Relaxed structures from a DFT study of the reaction SiH2Cl* → SiHCl* + H* (decomposition of an adsorbed fragment; the group's H moves to a surface Si atom that is three or more bonds from its site, and its Si atom bonds to a surface Si atom that is two bonds from its site) at the two atoms of one dimer (Ge-SiH2Cl and Ge-Cl) on otherwise clean Si(001)-2×1

They can include metastable forms and reference structures, such as a clean host or a free molecule. Learned potentials proposed many of the starting structures, and made any amorphous part.

A slab (Cl2Ge2H34Si111), relaxed in r2SCAN+rVV10 with the first 64 atoms held:
149
Lattice="15.3748 0 0 0 15.3748 0 0 0 25" pbc="T T F"
H 1.922 0.789 6
H 5.766 0.789 6
H 9.609 0.789 6
H 13.453 0.789 6
H 1.922 3.055 6
H 5.766 3.055 6
H 9.609 3.055 6
H 13.453 3.055 6
H 1.922 4.633 6
H 5.766 4.633 6
H 9.609 4.633 6
H 13.453 4.633 6
H 1.922 6.899 6
H 5.766 6.899 6
H 9.609 6.899 6
H 13.453 6.899 6
H 1.922 8.476 6
H 5.766 8.476 6
H 9.609 8.476 6
H 13.453 8.476 6
H 1.922 10.742 6
H 5.766 10.742 6
H 9.609 10.742 6
H 13.453 10.742 6
H 1.922 12.32 6
H 5.766 12.32 6
H 9.609 12.32 6
H 13.453 12.32 6
H 1.922 14.586 6
H 5.766 14.586 6
H 9.609 14.586 6
H 13.453 14.586 6
Si 1.922 1.922 6.968
Si 5.766 1.922 6.968
Si 9.609 1.922 6.968
Si 13.453 1.922 6.968
Si 1.922 5.766 6.968
Si 5.766 5.766 6.968
Si 9.609 5.766 6.968
Si 13.453 5.766 6.968
Si 1.922 9.609 6.968
Si 5.766 9.609 6.968
Si 9.609 9.609 6.968
Si 13.453 9.609 6.968
Si 1.922 13.453 6.968
Si 5.766 13.453 6.968
Si 9.609 13.453 6.968
Si 13.453 13.453 6.968
Si 0 1.922 8.327
Si 3.844 1.922 8.327
Si 7.687 1.922 8.327
Si 11.531 1.922 8.327
Si 0 5.766 8.327
Si 3.844 5.766 8.327
Si 7.687 5.766 8.327
Si 11.531 5.766 8.327
Si 0 9.609 8.327
Si 3.844 9.609 8.327
Si 7.687 9.609 8.327
Si 11.531 9.609 8.327
Si 0 13.453 8.327
Si 3.844 13.453 8.327
Si 7.687 13.453 8.327
Si 11.531 13.453 8.327
Si 3.859 0 9.687
Si 7.622 -0.001 9.683
Si 11.543 -0.001 9.691
Si 15.309 0 9.684
Si 3.902 3.842 9.677
Si 7.672 3.843 9.685
Si 11.587 3.845 9.69
Si 15.355 3.842 9.684
Si 3.859 7.687 9.685
Si 7.634 7.687 9.682
Si 11.561 7.685 9.681
Si 15.312 7.687 9.685
Si 3.902 11.534 9.676
Si 7.674 11.533 9.684
Si 11.593 11.533 9.685
Si 15.359 11.533 9.684
Si 1.889 -0.001 10.942
Si 1.95 3.843 10.938
Si 1.892 7.688 10.944
Si 9.596 7.684 10.933
Si 1.952 11.531 10.94
Si 9.638 11.533 10.948
Si 9.571 15.37 10.949
Si 9.631 3.849 10.959
Si 13.424 -0.001 11.146
Si 5.788 3.834 11.128
Si 13.481 3.84 11.143
Si 5.743 7.688 11.133
Si 5.787 11.544 11.125
Si 13.485 11.536 11.141
Si 5.737 15.372 11.144
Si 13.429 7.687 11.151
Si 9.653 9.602 12.247
Si 1.925 1.923 12.266
Si 9.607 1.918 12.277
Si 1.92 5.763 12.268
Si 9.634 5.778 12.274
Si 1.925 9.611 12.271
Si 1.925 13.452 12.269
Si 9.607 13.45 12.288
Si 5.745 5.756 12.527
Si 5.746 9.623 12.519
Si 5.766 1.921 12.55
Si 13.454 1.919 12.558
Si 13.455 5.755 12.554
Si 13.46 9.62 12.55
Si 5.768 13.45 12.555
Si 13.454 13.455 12.557
Si 7.796 9.603 13.708
Si 0.113 1.815 13.806
Si 7.787 1.794 13.814
Si 3.74 2.032 13.802
Si 11.423 2.01 13.813
Si 11.422 5.65 13.792
Si 3.735 5.654 13.801
Si 7.774 5.778 13.76
Si 0.109 5.871 13.807
Si 0.11 9.505 13.807
Si 3.741 9.724 13.805
Si 11.426 9.738 13.781
Si 3.74 13.342 13.805
Si 11.428 13.35 13.819
Si 0.112 13.558 13.807
Si 7.787 13.561 13.829
Si 2.866 -0.001 14.538
Si 1.001 3.844 14.542
Si 8.714 3.793 14.541
Si 2.861 7.69 14.532
Si 1 11.53 14.543
Si 10.526 15.365 14.549
Si 8.717 11.561 14.571
Ge 10.91 7.699 14.936
Ge 8.411 7.705 15.034
Si 0.644 0 15.259
Si 3.228 3.843 15.27
Si 10.923 3.837 15.252
Si 0.641 7.688 15.26
Si 3.226 11.533 15.274
Si 10.945 11.53 15.273
Si 8.299 15.371 15.284
Cl 11.667 7.708 16.99
H 6.01 7.708 17.164
Si 7.455 8.041 17.177
Cl 7.618 10.064 17.577
H 8.148 7.301 18.253

A slab (Cl2Ge2H34Si111), relaxed in r2SCAN+rVV10 with the first 64 atoms held:
149
Lattice="15.3748 0 0 0 15.3748 0 0 0 25" pbc="T T F"
H 1.922 0.789 6
H 5.766 0.789 6
H 9.609 0.789 6
H 13.453 0.789 6
H 1.922 3.055 6
H 5.766 3.055 6
H 9.609 3.055 6
H 13.453 3.055 6
H 1.922 4.633 6
H 5.766 4.633 6
H 9.609 4.633 6
H 13.453 4.633 6
H 1.922 6.899 6
H 5.766 6.899 6
H 9.609 6.899 6
H 13.453 6.899 6
H 1.922 8.476 6
H 5.766 8.476 6
H 9.609 8.476 6
H 13.453 8.476 6
H 1.922 10.742 6
H 5.766 10.742 6
H 9.609 10.742 6
H 13.453 10.742 6
H 1.922 12.32 6
H 5.766 12.32 6
H 9.609 12.32 6
H 13.453 12.32 6
H 1.922 14.586 6
H 5.766 14.586 6
H 9.609 14.586 6
H 13.453 14.586 6
Si 1.922 1.922 6.968
Si 5.766 1.922 6.968
Si 9.609 1.922 6.968
Si 13.453 1.922 6.968
Si 1.922 5.766 6.968
Si 5.766 5.766 6.968
Si 9.609 5.766 6.968
Si 13.453 5.766 6.968
Si 1.922 9.609 6.968
Si 5.766 9.609 6.968
Si 9.609 9.609 6.968
Si 13.453 9.609 6.968
Si 1.922 13.453 6.968
Si 5.766 13.453 6.968
Si 9.609 13.453 6.968
Si 13.453 13.453 6.968
Si 0 1.922 8.327
Si 3.844 1.922 8.327
Si 7.687 1.922 8.327
Si 11.531 1.922 8.327
Si 0 5.766 8.327
Si 3.844 5.766 8.327
Si 7.687 5.766 8.327
Si 11.531 5.766 8.327
Si 0 9.609 8.327
Si 3.844 9.609 8.327
Si 7.687 9.609 8.327
Si 11.531 9.609 8.327
Si 0 13.453 8.327
Si 3.844 13.453 8.327
Si 7.687 13.453 8.327
Si 11.531 13.453 8.327
Si 3.861 0 9.688
Si 7.621 0 9.684
Si 11.546 0 9.686
Si 15.312 0 9.681
Si 3.903 3.841 9.678
Si 7.671 3.842 9.687
Si 11.59 3.845 9.687
Si 15.359 3.842 9.682
Si 3.859 7.688 9.687
Si 7.631 7.688 9.683
Si 11.557 7.687 9.682
Si 15.311 7.687 9.684
Si 3.902 11.534 9.679
Si 7.671 11.533 9.687
Si 11.59 11.53 9.687
Si 15.359 11.533 9.682
Si 1.891 -0.001 10.942
Si 9.575 0.001 10.942
Si 1.951 3.843 10.939
Si 1.89 7.687 10.944
Si 9.59 7.688 10.936
Si 1.95 11.532 10.941
Si 9.634 3.848 10.954
Si 9.634 11.528 10.954
Si 5.738 -0.001 11.148
Si 13.426 0.001 11.14
Si 5.788 3.831 11.133
Si 13.484 3.843 11.137
Si 5.742 7.688 11.137
Si 13.428 7.687 11.147
Si 5.787 11.543 11.133
Si 13.485 11.533 11.136
Si 1.924 1.922 12.267
Si 9.612 1.92 12.277
Si 1.922 5.762 12.268
Si 9.639 5.776 12.268
Si 1.919 9.612 12.269
Si 9.639 9.601 12.267
Si 1.921 13.453 12.27
Si 9.613 13.456 12.276
Si 13.458 1.922 12.547
Si 5.743 5.754 12.529
Si 13.46 5.756 12.549
Si 5.744 9.621 12.531
Si 13.461 9.618 12.548
Si 13.46 13.454 12.545
Si 5.766 1.92 12.561
Si 5.766 13.454 12.561
Si 7.781 5.775 13.748
Si 7.782 9.601 13.749
Si 0.109 1.816 13.802
Si 7.797 1.796 13.818
Si 3.733 2.03 13.81
Si 11.435 2.021 13.806
Si 11.428 5.648 13.786
Si 3.732 5.655 13.802
Si 0.109 5.873 13.806
Si 0.107 9.5 13.809
Si 3.73 9.719 13.801
Si 11.429 9.727 13.782
Si 3.734 13.345 13.811
Si 11.437 13.358 13.803
Si 0.107 13.556 13.806
Si 7.798 13.576 13.819
Si 2.842 0 14.539
Si 10.553 0.001 14.546
Si 0.993 3.845 14.541
Si 8.729 3.797 14.539
Si 2.86 7.687 14.539
Si 0.991 11.527 14.543
Si 8.735 11.577 14.54
Ge 10.911 7.689 14.941
Ge 8.418 7.687 15.044
Si 10.95 11.536 15.249
Si 0.618 0 15.263
Si 8.328 0 15.282
Si 3.217 3.847 15.271
Si 10.94 3.841 15.254
Si 0.633 7.685 15.27
Si 3.215 11.527 15.269
Cl 11.625 7.693 17.013
Cl 5.413 7.776 17.008
Si 7.477 7.695 17.213
H 7.799 6.454 17.952
H 7.889 8.892 17.98

A slab (Cl2Ge2H34Si111), relaxed in r2SCAN+rVV10 with the first 64 atoms held:
149
Lattice="15.3748 0 0 0 15.3748 0 0 0 25" pbc="T T F"
H 1.922 0.789 6
H 5.766 0.789 6
H 9.609 0.789 6
H 13.453 0.789 6
H 1.922 3.055 6
H 5.766 3.055 6
H 9.609 3.055 6
H 13.453 3.055 6
H 1.922 4.633 6
H 5.766 4.633 6
H 9.609 4.633 6
H 13.453 4.633 6
H 1.922 6.899 6
H 5.766 6.899 6
H 9.609 6.899 6
H 13.453 6.899 6
H 1.922 8.476 6
H 5.766 8.476 6
H 9.609 8.476 6
H 13.453 8.476 6
H 1.922 10.742 6
H 5.766 10.742 6
H 9.609 10.742 6
H 13.453 10.742 6
H 1.922 12.32 6
H 5.766 12.32 6
H 9.609 12.32 6
H 13.453 12.32 6
H 1.922 14.586 6
H 5.766 14.586 6
H 9.609 14.586 6
H 13.453 14.586 6
Si 1.922 1.922 6.968
Si 5.766 1.922 6.968
Si 9.609 1.922 6.968
Si 13.453 1.922 6.968
Si 1.922 5.766 6.968
Si 5.766 5.766 6.968
Si 9.609 5.766 6.968
Si 13.453 5.766 6.968
Si 1.922 9.609 6.968
Si 5.766 9.609 6.968
Si 9.609 9.609 6.968
Si 13.453 9.609 6.968
Si 1.922 13.453 6.968
Si 5.766 13.453 6.968
Si 9.609 13.453 6.968
Si 13.453 13.453 6.968
Si 0 1.922 8.327
Si 3.844 1.922 8.327
Si 7.687 1.922 8.327
Si 11.531 1.922 8.327
Si 0 5.766 8.327
Si 3.844 5.766 8.327
Si 7.687 5.766 8.327
Si 11.531 5.766 8.327
Si 0 9.609 8.327
Si 3.844 9.609 8.327
Si 7.687 9.609 8.327
Si 11.531 9.609 8.327
Si 0 13.453 8.327
Si 3.844 13.453 8.327
Si 7.687 13.453 8.327
Si 11.531 13.453 8.327
Si 3.879 0 9.692
Si 7.654 0 9.696
Si 11.576 0 9.676
Si 15.33 0 9.677
Si 3.888 3.842 9.672
Si 7.652 3.844 9.68
Si 11.568 3.843 9.695
Si 15.345 3.841 9.69
Si 3.877 7.687 9.693
Si 7.64 7.687 9.689
Si 11.566 7.687 9.674
Si 15.33 7.687 9.675
Si 3.888 11.533 9.672
Si 7.651 11.531 9.68
Si 11.567 11.533 9.695
Si 15.344 11.534 9.689
Si 1.905 0.001 10.941
Si 9.631 0 10.946
Si 1.942 3.844 10.942
Si 1.903 7.688 10.94
Si 9.612 7.687 10.934
Si 1.94 11.535 10.94
Si 9.601 3.847 10.958
Si 9.601 11.528 10.959
Si 13.452 0 11.132
Si 5.765 3.841 11.121
Si 13.46 3.834 11.149
Si 13.445 7.687 11.122
Si 5.764 11.533 11.122
Si 13.459 11.542 11.149
Si 5.764 0 11.157
Si 5.758 7.687 11.159
Si 1.922 1.923 12.269
Si 9.61 1.919 12.283
Si 1.925 5.766 12.268
Si 9.578 5.778 12.268
Si 1.923 9.613 12.263
Si 9.578 9.596 12.268
Si 1.92 13.455 12.269
Si 9.609 13.455 12.283
Si 5.759 1.933 12.548
Si 5.76 5.743 12.543
Si 13.478 5.77 12.533
Si 5.759 9.63 12.544
Si 13.478 9.605 12.532
Si 5.759 13.44 12.548
Si 13.453 1.908 12.56
Si 13.452 13.467 12.56
Si 0.11 1.808 13.807
Si 11.428 1.787 13.825
Si 3.735 2.038 13.807
Si 7.784 2.021 13.807
Si 3.738 5.654 13.799
Si 7.788 5.666 13.782
Si 11.436 5.763 13.751
Si 0.117 5.881 13.807
Si 0.118 9.495 13.804
Si 11.436 9.611 13.75
Si 3.734 9.721 13.794
Si 7.788 9.701 13.78
Si 3.734 13.337 13.806
Si 7.782 13.349 13.809
Si 0.108 13.568 13.807
Si 11.426 13.586 13.825
Si 2.863 0 14.536
Si 0.988 3.844 14.536
Si 10.494 3.786 14.54
Si 2.871 7.688 14.542
Si 0.988 11.532 14.533
Si 10.492 11.587 14.542
Si 8.664 15.372 14.549
Ge 8.224 7.684 15
Ge 10.711 7.687 15.001
Si 8.282 3.847 15.242
Si 8.28 11.52 15.243
Si 0.641 0 15.271
Si 10.89 0 15.296
Si 3.21 3.849 15.27
Si 0.638 7.688 15.278
Si 3.209 11.524 15.267
Cl 11.484 7.686 17.05
Cl 5.327 8.075 17.022
Si 7.373 7.747 17.209
H 7.547 6.468 17.931
H 7.921 8.876 17.992

A slab (Cl2Ge2H34Si111), relaxed in r2SCAN+rVV10 with the first 64 atoms held:
149
Lattice="15.3748 0 0 0 15.3748 0 0 0 25" pbc="T T F"
H 1.922 0.789 6
H 5.766 0.789 6
H 9.609 0.789 6
H 13.453 0.789 6
H 1.922 3.055 6
H 5.766 3.055 6
H 9.609 3.055 6
H 13.453 3.055 6
H 1.922 4.633 6
H 5.766 4.633 6
H 9.609 4.633 6
H 13.453 4.633 6
H 1.922 6.899 6
H 5.766 6.899 6
H 9.609 6.899 6
H 13.453 6.899 6
H 1.922 8.476 6
H 5.766 8.476 6
H 9.609 8.476 6
H 13.453 8.476 6
H 1.922 10.742 6
H 5.766 10.742 6
H 9.609 10.742 6
H 13.453 10.742 6
H 1.922 12.32 6
H 5.766 12.32 6
H 9.609 12.32 6
H 13.453 12.32 6
H 1.922 14.586 6
H 5.766 14.586 6
H 9.609 14.586 6
H 13.453 14.586 6
Si 1.922 1.922 6.968
Si 5.766 1.922 6.968
Si 9.609 1.922 6.968
Si 13.453 1.922 6.968
Si 1.922 5.766 6.968
Si 5.766 5.766 6.968
Si 9.609 5.766 6.968
Si 13.453 5.766 6.968
Si 1.922 9.609 6.968
Si 5.766 9.609 6.968
Si 9.609 9.609 6.968
Si 13.453 9.609 6.968
Si 1.922 13.453 6.968
Si 5.766 13.453 6.968
Si 9.609 13.453 6.968
Si 13.453 13.453 6.968
Si 0 1.922 8.327
Si 3.844 1.922 8.327
Si 7.687 1.922 8.327
Si 11.531 1.922 8.327
Si 0 5.766 8.327
Si 3.844 5.766 8.327
Si 7.687 5.766 8.327
Si 11.531 5.766 8.327
Si 0 9.609 8.327
Si 3.844 9.609 8.327
Si 7.687 9.609 8.327
Si 11.531 9.609 8.327
Si 0 13.453 8.327
Si 3.844 13.453 8.327
Si 7.687 13.453 8.327
Si 11.531 13.453 8.327
Si 3.879 0 9.693
Si 7.654 -0.001 9.695
Si 11.577 -0.001 9.674
Si 15.329 0 9.677
Si 3.89 3.843 9.673
Si 7.652 3.845 9.682
Si 11.563 3.844 9.697
Si 15.344 3.842 9.691
Si 3.879 7.687 9.693
Si 7.64 7.687 9.689
Si 11.565 7.687 9.674
Si 15.328 7.687 9.675
Si 3.889 11.533 9.671
Si 7.652 11.531 9.68
Si 11.568 11.533 9.693
Si 15.345 11.534 9.69
Si 1.905 0 10.941
Si 1.942 3.843 10.941
Si 1.903 7.688 10.939
Si 9.611 7.683 10.935
Si 1.943 11.532 10.941
Si 9.631 15.373 10.942
Si 9.598 3.851 10.967
Si 9.602 11.529 10.956
Si 13.451 0 11.131
Si 5.766 3.842 11.124
Si 13.457 3.834 11.149
Si 13.444 7.687 11.121
Si 5.765 11.535 11.12
Si 13.459 11.543 11.147
Si 5.764 0 11.155
Si 5.759 7.686 11.16
Si 1.921 1.921 12.268
Si 9.613 1.914 12.278
Si 1.922 5.766 12.266
Si 9.572 5.782 12.283
Si 1.925 9.609 12.266
Si 9.582 9.597 12.259
Si 1.921 13.453 12.268
Si 9.611 13.456 12.281
Si 5.761 1.932 12.548
Si 5.763 5.744 12.55
Si 13.47 5.77 12.532
Si 5.762 9.632 12.541
Si 13.474 9.607 12.529
Si 5.761 13.442 12.547
Si 13.45 1.908 12.559
Si 13.45 13.467 12.558
Si 11.434 9.612 13.747
Si 0.107 1.808 13.805
Si 11.425 1.785 13.822
Si 3.736 2.036 13.804
Si 7.788 2.017 13.802
Si 3.736 5.654 13.8
Si 7.784 5.675 13.805
Si 11.434 5.768 13.76
Si 0.11 5.876 13.802
Si 0.113 9.497 13.801
Si 3.74 9.722 13.8
Si 7.795 9.7 13.768
Si 3.737 13.341 13.803
Si 7.784 13.352 13.807
Si 0.107 13.566 13.805
Si 11.426 13.589 13.826
Si 2.863 0.001 14.536
Si 0.983 3.842 14.536
Si 10.496 3.787 14.539
Si 2.858 7.688 14.53
Si 0.983 11.532 14.537
Si 10.495 11.589 14.538
Si 8.668 15.372 14.549
Ge 8.217 7.699 15.019
Ge 10.706 7.694 15.007
Si 8.29 3.838 15.236
Si 8.28 11.52 15.233
Si 0.641 0 15.265
Si 10.893 0.001 15.3
Si 3.205 3.847 15.263
Si 0.633 7.687 15.264
Si 3.206 11.53 15.261
Cl 11.499 7.709 17.044
Si 7.43 7.948 17.246
H 6.025 8.425 17.191
H 8.262 8.917 17.991
Cl 7.455 6.152 18.245

A slab (Cl2Ge2H34Si111), relaxed in r2SCAN+rVV10 with the first 64 atoms held:
149
Lattice="15.3748 0 0 0 15.3748 0 0 0 25" pbc="T T F"
H 1.922 0.789 6
H 5.766 0.789 6
H 9.609 0.789 6
H 13.453 0.789 6
H 1.922 3.055 6
H 5.766 3.055 6
H 9.609 3.055 6
H 13.453 3.055 6
H 1.922 4.633 6
H 5.766 4.633 6
H 9.609 4.633 6
H 13.453 4.633 6
H 1.922 6.899 6
H 5.766 6.899 6
H 9.609 6.899 6
H 13.453 6.899 6
H 1.922 8.476 6
H 5.766 8.476 6
H 9.609 8.476 6
H 13.453 8.476 6
H 1.922 10.742 6
H 5.766 10.742 6
H 9.609 10.742 6
H 13.453 10.742 6
H 1.922 12.32 6
H 5.766 12.32 6
H 9.609 12.32 6
H 13.453 12.32 6
H 1.922 14.586 6
H 5.766 14.586 6
H 9.609 14.586 6
H 13.453 14.586 6
Si 1.922 1.922 6.968
Si 5.766 1.922 6.968
Si 9.609 1.922 6.968
Si 13.453 1.922 6.968
Si 1.922 5.766 6.968
Si 5.766 5.766 6.968
Si 9.609 5.766 6.968
Si 13.453 5.766 6.968
Si 1.922 9.609 6.968
Si 5.766 9.609 6.968
Si 9.609 9.609 6.968
Si 13.453 9.609 6.968
Si 1.922 13.453 6.968
Si 5.766 13.453 6.968
Si 9.609 13.453 6.968
Si 13.453 13.453 6.968
Si 0 1.922 8.327
Si 3.844 1.922 8.327
Si 7.687 1.922 8.327
Si 11.531 1.922 8.327
Si 0 5.766 8.327
Si 3.844 5.766 8.327
Si 7.687 5.766 8.327
Si 11.531 5.766 8.327
Si 0 9.609 8.327
Si 3.844 9.609 8.327
Si 7.687 9.609 8.327
Si 11.531 9.609 8.327
Si 0 13.453 8.327
Si 3.844 13.453 8.327
Si 7.687 13.453 8.327
Si 11.531 13.453 8.327
Si 15.308 0.001 9.681
Si 3.905 3.845 9.688
Si 7.669 3.846 9.695
Si 15.35 3.843 9.688
Si 11.568 3.852 9.705
Si 3.86 7.681 9.679
Si 7.636 7.685 9.681
Si 11.571 7.673 9.668
Si 15.323 7.683 9.678
Si 3.897 11.54 9.671
Si 7.663 11.536 9.675
Si 11.604 11.542 9.667
Si 15.368 11.536 9.678
Si 3.868 15.372 9.695
Si 7.627 15.37 9.697
Si 11.526 15.368 9.701
Si 1.888 0.005 10.938
Si 1.947 3.846 10.942
Si 1.898 7.689 10.943
Si 9.611 7.654 10.912
Si 1.954 11.536 10.942
Si 9.644 11.559 10.902
Si 9.612 3.864 10.998
Si 9.563 15.346 10.995
Si 13.417 0.005 11.138
Si 13.47 3.843 11.149
Si 5.738 7.676 11.125
Si 13.441 7.671 11.129
Si 13.491 11.541 11.121
Si 5.775 11.555 11.117
Si 5.794 3.843 11.154
Si 5.747 15.363 11.168
Si 9.7 9.61 12.126
Si 1.915 1.924 12.268
Si 9.592 1.916 12.298
Si 1.915 5.768 12.271
Si 9.592 5.802 12.34
Si 1.942 9.613 12.268
Si 9.544 13.405 12.33
Si 1.911 13.46 12.266
Si 5.74 9.622 12.474
Si 13.507 9.61 12.499
Si 13.453 13.456 12.537
Si 5.759 1.92 12.567
Si 13.444 1.919 12.56
Si 5.755 5.771 12.567
Si 13.448 5.76 12.562
Si 5.773 13.437 12.592
Si 7.855 9.63 13.492
Si 11.468 9.652 13.671
Si 0.102 1.817 13.806
Si 7.78 1.806 13.837
Si 3.726 2.032 13.809
Si 11.414 2.014 13.825
Si 3.726 5.66 13.808
Si 11.414 5.664 13.817
Si 0.104 5.878 13.811
Si 0.123 9.497 13.792
Si 3.757 9.724 13.804
Si 3.723 13.35 13.803
Si 11.419 13.397 13.785
Si 0.096 13.572 13.802
Si 7.749 5.847 13.891
Si 7.78 13.437 13.923
Si 2.842 0.002 14.544
Si 0.986 3.848 14.543
Si 2.862 7.698 14.537
Si 0.977 11.537 14.518
Si 10.49 0.007 14.565
Si 8.695 3.821 14.591
Ge 10.874 7.719 14.926
Si 8.387 11.35 14.991
Si 10.789 11.469 14.983
Ge 8.389 7.899 15.056
Si 3.189 11.537 15.248
Si 0.616 0.005 15.269
Si 3.21 3.846 15.27
Si 10.914 3.841 15.253
Si 0.637 7.695 15.267
Si 8.284 15.346 15.266
H 11.361 11.439 16.358
Si 7.814 9.678 16.642
Cl 11.692 7.87 16.954
Cl 5.778 9.63 17.009
H 8.475 9.683 17.975

A slab (Cl2Ge2H34Si111), relaxed in r2SCAN+rVV10 with the first 64 atoms held:
149
Lattice="15.3748 0 0 0 15.3748 0 0 0 25" pbc="T T F"
H 1.922 0.789 6
H 5.766 0.789 6
H 9.609 0.789 6
H 13.453 0.789 6
H 1.922 3.055 6
H 5.766 3.055 6
H 9.609 3.055 6
H 13.453 3.055 6
H 1.922 4.633 6
H 5.766 4.633 6
H 9.609 4.633 6
H 13.453 4.633 6
H 1.922 6.899 6
H 5.766 6.899 6
H 9.609 6.899 6
H 13.453 6.899 6
H 1.922 8.476 6
H 5.766 8.476 6
H 9.609 8.476 6
H 13.453 8.476 6
H 1.922 10.742 6
H 5.766 10.742 6
H 9.609 10.742 6
H 13.453 10.742 6
H 1.922 12.32 6
H 5.766 12.32 6
H 9.609 12.32 6
H 13.453 12.32 6
H 1.922 14.586 6
H 5.766 14.586 6
H 9.609 14.586 6
H 13.453 14.586 6
Si 1.922 1.922 6.968
Si 5.766 1.922 6.968
Si 9.609 1.922 6.968
Si 13.453 1.922 6.968
Si 1.922 5.766 6.968
Si 5.766 5.766 6.968
Si 9.609 5.766 6.968
Si 13.453 5.766 6.968
Si 1.922 9.609 6.968
Si 5.766 9.609 6.968
Si 9.609 9.609 6.968
Si 13.453 9.609 6.968
Si 1.922 13.453 6.968
Si 5.766 13.453 6.968
Si 9.609 13.453 6.968
Si 13.453 13.453 6.968
Si 0 1.922 8.327
Si 3.844 1.922 8.327
Si 7.687 1.922 8.327
Si 11.531 1.922 8.327
Si 0 5.766 8.327
Si 3.844 5.766 8.327
Si 7.687 5.766 8.327
Si 11.531 5.766 8.327
Si 0 9.609 8.327
Si 3.844 9.609 8.327
Si 7.687 9.609 8.327
Si 11.531 9.609 8.327
Si 0 13.453 8.327
Si 3.844 13.453 8.327
Si 7.687 13.453 8.327
Si 11.531 13.453 8.327
Si 15.309 0.001 9.683
Si 3.904 3.845 9.686
Si 7.67 3.846 9.694
Si 15.348 3.843 9.689
Si 11.569 3.852 9.705
Si 3.859 7.681 9.679
Si 7.637 7.686 9.681
Si 11.571 7.674 9.67
Si 15.322 7.683 9.679
Si 3.897 11.54 9.669
Si 7.666 11.535 9.675
Si 11.604 11.541 9.668
Si 15.366 11.535 9.679
Si 3.866 15.372 9.695
Si 7.628 15.371 9.696
Si 11.53 15.369 9.701
Si 1.889 0.002 10.941
Si 1.945 3.844 10.941
Si 1.897 7.688 10.943
Si 9.612 7.656 10.915
Si 1.955 11.534 10.941
Si 9.645 11.556 10.906
Si 9.612 3.865 10.996
Si 9.566 15.349 10.992
Si 13.42 0.004 11.142
Si 5.738 7.675 11.122
Si 13.441 7.674 11.133
Si 13.49 11.541 11.124
Si 5.775 11.556 11.113
Si 5.793 3.843 11.15
Si 13.469 3.844 11.152
Si 5.746 15.366 11.164
Si 9.707 9.608 12.137
Si 1.916 1.924 12.269
Si 9.593 1.918 12.296
Si 1.913 5.765 12.27
Si 9.59 5.801 12.338
Si 1.943 9.612 12.268
Si 9.55 13.41 12.324
Si 1.916 13.456 12.268
Si 5.742 9.622 12.467
Si 13.507 9.612 12.506
Si 13.456 13.455 12.544
Si 5.759 1.922 12.564
Si 13.442 1.92 12.563
Si 5.752 5.77 12.561
Si 13.442 5.762 12.566
Si 5.772 13.439 12.584
Si 7.853 9.632 13.489
Si 11.469 9.652 13.686
Si 0.102 1.816 13.807
Si 7.78 1.811 13.833
Si 3.727 2.03 13.808
Si 11.412 2.018 13.827
Si 3.725 5.655 13.803
Si 11.406 5.671 13.822
Si 0.102 5.876 13.81
Si 0.128 9.501 13.797
Si 3.762 9.721 13.802
Si 3.729 13.344 13.805
Si 11.419 13.401 13.789
Si 0.104 13.562 13.808
Si 7.744 5.853 13.885
Si 7.779 13.449 13.905
Si 0.986 3.846 14.544
Si 2.863 7.694 14.53
Si 0.994 11.533 14.537
Si 2.849 15.373 14.544
Si 10.486 0.011 14.565
Si 8.689 3.828 14.59
Ge 10.864 7.721 14.944
Si 8.388 11.375 14.97
Si 10.785 11.475 14.991
Ge 8.378 7.896 15.066
Si 0.623 0.002 15.266
Si 3.211 3.844 15.27
Si 10.908 3.845 15.255
Si 0.641 7.693 15.263
Si 3.218 11.53 15.264
Si 8.278 15.349 15.263
H 6.086 9.68 16.333
H 11.347 11.448 16.37
Si 7.571 9.712 16.486
Cl 11.708 7.854 16.958
Cl 7.989 9.753 18.5
